Simulation summary

Calculations on Ga-site Re (ReGa) in ZnInGaO4 in R3m with HSE06 yield an emission width at 300 K (electron capture at charge +3) of 0.69 eV.
With HISS, we obtain for a near-interfacial (V_O + 2 H) defect in the a-Al2O3/bixbyite In2O3(001) heterostructure (d_int = 5.2 Å (in a-Al2O3, from interface #1)) (remark: one site in one model; the defect moves or rebonds away from this site; not checked against measurements) a binding energy (positive if bound) relative to 2 free H atoms (Fermi level at the CBM of bixbyite In2O3) of 5.71 eV.